First-principles data

Au(111) [Fm-3m] deposited on SrTa2O6(100) [Pnma] | r²SCAN+rVV10 (remark: this method failed a lab check: work of separation) | work of interfacial separation 0.560 J/m^2
R-3m Y2C(0001) on R-3m KTbS2(10-14) | r²SCAN+rVV10 with HSE06 band edges (remark: this method failed a lab check: a barrier's change between two metals on one substrate; 4f levels left out) | Schottky barrier to the conduction band 0.239 eV | Schottky barrier to the valence band 2.90 eV